DFT results

| Compound | Symmetry | Theory | Remark | Result |
|---|---|---|---|---|
| CaLiN | Pnma, No. 62 | r2SCAN meta-GGA | - | hole effective mass in the heaviest direction 10.06 m_0; splitting between the top two valence bands at the VBM 0.26 eV; closest approach in energy of the next band to the lowest conduction band in the vicinity of the CBM 0.68 eV; minimum VB1–VB2 splitting over states near the VBM 0.03 eV |
| Ag3SbS3 | P21/c | r2SCAN meta-GGA | - | hole effective mass in the heaviest direction 2.00 m_0; splitting between the top two valence bands at the VBM 0.32 eV; closest approach in energy of the next band to the lowest conduction band in the vicinity of the CBM 0.15 eV; minimum VB1–VB2 splitting over states near the VBM 0.00 eV; magnitude of the exchange splitting of the conduction band edge 0.00 eV; energy separation between the VBM and the opposite-spin valence band edge 0.00 eV |
| SnSr3S4 | R3m, No. 160 | r2SCAN+rVV10 | - | hole effective mass in the heaviest direction 0.24 m_0; splitting between the top two valence bands at the VBM 2.63 eV; closest approach in energy of the next band to the lowest conduction band in the vicinity of the CBM 0.00 eV; minimum VB1–VB2 splitting over states near the VBM 2.51 eV; magnitude of the exchange splitting of the conduction band edge 0.00 eV; energy separation between the VBM and the opposite-spin valence band edge 0.00 eV |
| CoSCl | Pmmn, No. 59 | r2SCAN+rVV10 | - | hole effective mass in the heaviest direction 17.58 m_0; splitting between the top two valence bands at the VBM 0.31 eV; closest approach in energy of the next band to the lowest conduction band in the vicinity of the CBM 0.05 eV; minimum VB1–VB2 splitting over states near the VBM 0.17 eV; mean conduction-band effective mass parallel to the layers 0.38 m_0 |
| AlSr2SbO6 | I4/mmm, No. 139 | r2SCAN meta-GGA | - | hole effective mass in the heaviest direction 3.01 m_0; splitting between the top two valence bands at the VBM 0.00 eV; closest approach in energy of the next band to the lowest conduction band in the vicinity of the CBM 2.81 eV; minimum VB1–VB2 splitting over states near the VBM 0.00 eV; magnitude of the exchange splitting of the conduction band edge 0.00 eV; energy separation between the VBM and the opposite-spin valence band edge 0.00 eV |
| NbO2I | Ama2, No. 40 | r2SCAN meta-GGA | - | hole effective mass in the heaviest direction 2.25 m_0; splitting between the top two valence bands at the VBM 0.27 eV; closest approach in energy of the next band to the lowest conduction band in the vicinity of the CBM 0.26 eV; minimum VB1–VB2 splitting over states near the VBM 0.00 eV; average in-plane electron effective mass (r2SCAN) 0.49 m_0 |
| SnBaS2 | P2_1/c, No. 14 | r2SCAN+rVV10 | - | hole effective mass in the heaviest direction 0.72 m_0; splitting between the top two valence bands at the VBM 0.20 eV; closest approach in energy of the next band to the lowest conduction band in the vicinity of the CBM 0.21 eV; minimum VB1–VB2 splitting over states near the VBM 0.05 eV; highest conduction- or valence-band effective mass m* in any direction 1.79 m_0 |
| Sn3B2O6 | R-3c, No. 167 | r2SCAN+rVV10 | - | hole effective mass in the heaviest direction 5.17 m_0; splitting between the top two valence bands at the VBM 0.00 eV; closest approach in energy of the next band to the lowest conduction band in the vicinity of the CBM 0.00 eV; minimum VB1–VB2 splitting over states near the VBM 0.00 eV; magnitude of the exchange splitting of the conduction band edge 0.00 eV; energy separation between the VBM and the opposite-spin valence band edge 0.00 eV |
| GaZn2AgTe4 | Pmn2_1, No. 31 | r2SCAN+rVV10 | - | hole effective mass in the heaviest direction 1.10 m_0; splitting between the top two valence bands at the VBM 0.04 eV; closest approach in energy of the next band to the lowest conduction band in the vicinity of the CBM 0.28 eV; minimum VB1–VB2 splitting over states near the VBM 0.00 eV; magnitude of the exchange splitting of the conduction band edge 0.00 eV; energy separation between the VBM and the opposite-spin valence band edge 0.00 eV |
| α-zirconium nitride iodide | Pmmn, No. 59 | a calculation of effective masses (r2SCAN on HSE06+D3's structure, without spin-orbit coupling) | - | hole effective mass in the heaviest direction 1.61 m_0; splitting between the top two valence bands at the VBM 0.23 eV; closest approach in energy of the next band to the lowest conduction band in the vicinity of the CBM 1.67 eV; minimum VB1–VB2 splitting over states near the VBM 0.15 eV |
| stannite copper manganese tin sulfide | I-42m, No. 121 | r2SCAN+rVV10 | - | hole effective mass in the heaviest direction 1.41 m_0; splitting between the top two valence bands at the VBM 0.07 eV; closest approach in energy of the next band to the lowest conduction band in the vicinity of the CBM 1.15 eV; minimum VB1–VB2 splitting over states near the VBM 0.01 eV |
| Li4(OH)2Se | C2/m | r2SCAN+D4 | or more | hole effective mass in the heaviest direction 50 m_0 |
| Na3La3Sn2S8 | R3m | r2SCAN meta-GGA | - | hole effective mass in the heaviest direction 0.30 m_0; splitting between the top two valence bands at the VBM 1.91 eV; closest approach in energy of the next band to the lowest conduction band in the vicinity of the CBM 0.11 eV; minimum VB1–VB2 splitting over states near the VBM 1.78 eV; highest conduction- or valence-band effective mass m* in any direction 0.57 m_0 |
| SnLiN | R-3m, No. 166 | r2SCAN+rVV10 | - | hole effective mass in the heaviest direction 3.55 m_0; splitting between the top two valence bands at the VBM 1.60 eV; closest approach in energy of the next band to the lowest conduction band in the vicinity of the CBM 0.74 eV; minimum VB1–VB2 splitting over states near the VBM 0.63 eV; averaged effective mass of the heavier carrier type (electron or hole) 1.34 m_0; contrast in directionality between electrons and holes 8.9 |
| thallium antimony sulfide | C2/c, No. 15 | r2SCAN+rVV10 | - | hole effective mass in the heaviest direction 1.17 m_0; splitting between the top two valence bands at the VBM 0.20 eV; closest approach in energy of the next band to the lowest conduction band in the vicinity of the CBM 0.36 eV; minimum VB1–VB2 splitting over states near the VBM 0.00 eV; averaged effective mass of the heavier carrier type (electron or hole) 0.58 m_0 |
| zinc metagermanate ilmenite | - | r2SCAN meta-GGA | - | hole effective mass in the heaviest direction 4.60 m_0; splitting between the top two valence bands at the VBM 0.33 eV; minimum vertical separation between the two lowest conduction bands near the CBM 3.65 eV; minimum VB1–VB2 splitting over states near the VBM 0.00 eV |
| ordered InSe0.5S0.5 | C2/c, No. 15 | r2SCAN+rVV10 | - | hole effective mass in the heaviest direction 2.00 m_0; splitting between the top two valence bands at the VBM 0.24 eV; closest approach in energy of the next band to the lowest conduction band in the vicinity of the CBM 0.47 eV; minimum VB1–VB2 splitting over states near the VBM 0.05 eV; averaged effective mass of the heavier carrier type (electron or hole) 0.41 m_0; contrast in directionality between electrons and holes 58.1 |
| gold monobromide | P4_2/ncm, No. 138 | r2SCAN+D4 | - | hole effective mass in the heaviest direction 12.86 m_0; hole DOS mass 2.20 m_0; splitting between the top two valence bands at the VBM 0.00 eV; minimum VB1–VB2 splitting over states near the VBM 0.00 eV |
| MgZn(OH)4 | P2/m | r2SCAN+rVV10 | - | hole effective mass in the heaviest direction 4.28 m_0; splitting between the top two valence bands at the VBM 1.01 eV; closest approach in energy of the next band to the lowest conduction band in the vicinity of the CBM 3.99 eV; minimum VB1–VB2 splitting over states near the VBM 0.43 eV; average in-plane mh* 1.17 m_0 |
| pseudowollastonite-type barium germanate | - | r2SCAN meta-GGA | - | hole effective mass in the heaviest direction 15.82 m_0; splitting between the top two valence bands at the VBM 0.09 eV; closest approach in energy of the next band to the lowest conduction band in the vicinity of the CBM 1.12 eV; minimum VB1–VB2 splitting over states near the VBM 0.00 eV; magnitude of the exchange splitting of the conduction band edge 0.00 eV; energy separation between the VBM and the opposite-spin valence band edge 0.00 eV |
| manganese iodide | P-3m1, No. 164 | r2SCAN+rVV10 | - | hole effective mass in the heaviest direction 5.44 m_0; splitting between the top two valence bands at the VBM 0.12 eV; closest approach in energy of the next band to the lowest conduction band in the vicinity of the CBM 0.00 eV; minimum VB1–VB2 splitting over states near the VBM 0.00 eV |
| ordered ZnGe0.5Si0.5As2 | P222_1, No. 17 | r2SCAN+rVV10 | - | hole effective mass in the heaviest direction 0.38 m_0; splitting between the top two valence bands at the VBM 0.10 eV; closest approach in energy of the next band to the lowest conduction band in the vicinity of the CBM 0.00 eV; minimum VB1–VB2 splitting over states near the VBM 0.03 eV; magnitude of the exchange splitting of the conduction band edge 0.00 eV; energy separation between the VBM and the opposite-spin valence band edge 0.00 eV |
| Tl2PbHfS4 | C2/c | r2SCAN+rVV10 | - | hole effective mass in the heaviest direction 0.64 m_0; splitting between the top two valence bands at the VBM 0.96 eV; closest approach in energy of the next band to the lowest conduction band in the vicinity of the CBM 0.88 eV; minimum VB1–VB2 splitting over states near the VBM 0.70 eV |
| calcium iodide | P-3m1, No. 164 | r2SCAN meta-GGA | - | hole effective mass in the heaviest direction 1.91 m_0; splitting between the top two valence bands at the VBM 0.23 eV; closest approach in energy of the next band to the lowest conduction band in the vicinity of the CBM 1.62 eV; minimum VB1–VB2 splitting over states near the VBM 0.17 eV; mean intralayer effective mass of holes with the r²SCAN functional 1.91 m_0 |
| AlSn2TaO8 | P2 | r2SCAN meta-GGA | - | hole effective mass in the heaviest direction 13.06 m_0; splitting between the top two valence bands at the VBM 0.19 eV; closest approach in energy of the next band to the lowest conduction band in the vicinity of the CBM 0.65 eV; minimum VB1–VB2 splitting over states near the VBM 0.09 eV |
| lithium digermanate | Ccc2, No. 37 | r2SCAN meta-GGA | - | hole effective mass in the heaviest direction 18.22 m_0; splitting between the top two valence bands at the VBM 0.15 eV; closest approach in energy of the next band to the lowest conduction band in the vicinity of the CBM 2.06 eV; minimum VB1–VB2 splitting over states near the VBM 0.05 eV; magnitude of the exchange splitting of the conduction band edge 0.00 eV; energy separation between the VBM and the opposite-spin valence band edge 0.00 eV |
| ordered LiSn0.5Si0.5S2 | I-42m, No. 121 | r2SCAN+rVV10 | - | hole effective mass in the heaviest direction 0.81 m_0; splitting between the top two valence bands at the VBM 0.51 eV; closest approach in energy of the next band to the lowest conduction band in the vicinity of the CBM 0.47 eV; minimum VB1–VB2 splitting over states near the VBM 0.21 eV |
| WMo2Te6 | R3m | a calculation of effective masses (r2SCAN on HSE06+D3's structure, without spin-orbit coupling) | or more | hole effective mass in the heaviest direction 50 m_0 |
| CuAg2RbTe2 | C2/m, No. 12 | r2SCAN+rVV10 | - | hole effective mass in the heaviest direction 6.95 m_0; splitting between the top two valence bands at the VBM 0.19 eV; closest approach in energy of the next band to the lowest conduction band in the vicinity of the CBM 0.80 eV; minimum VB1–VB2 splitting over states near the VBM 0.06 eV; averaged effective mass of the heavier carrier type (electron or hole) 0.47 m_0; contrast in directionality between electrons and holes 8.1 |
| ordered AlSb0.2As0.8 | Imm2, No. 44 | r2SCAN+rVV10 | - | hole effective mass in the heaviest direction 20.64 m_0; splitting between the top two valence bands at the VBM 0.84 eV; closest approach in energy of the next band to the lowest conduction band in the vicinity of the CBM 0.49 eV; minimum VB1–VB2 splitting over states near the VBM 0.38 eV; magnitude of the exchange splitting of the conduction band edge 0.00 eV; energy separation between the VBM and the opposite-spin valence band edge 0.00 eV |
| Sr2GaNbO6 | I4/mmm | r2SCAN+rVV10 | - | hole effective mass in the heaviest direction 3.14 m_0; splitting between the top two valence bands at the VBM 0.00 eV; closest approach in energy of the next band to the lowest conduction band in the vicinity of the CBM 0.00 eV; minimum VB1–VB2 splitting over states near the VBM 0.00 eV; magnitude of the exchange splitting of the conduction band edge 0.00 eV; energy separation between the VBM and the opposite-spin valence band edge 0.00 eV |
| silver bismuth disulfide | R-3m, No. 166 | r2SCAN+rVV10 | - | hole effective mass in the heaviest direction 0.36 m_0; splitting between the top two valence bands at the VBM 0.70 eV; closest approach in energy of the next band to the lowest conduction band in the vicinity of the CBM 1.41 eV; minimum VB1–VB2 splitting over states near the VBM 0.62 eV; highest conduction- or valence-band effective mass m* in any direction 2.63 m_0 |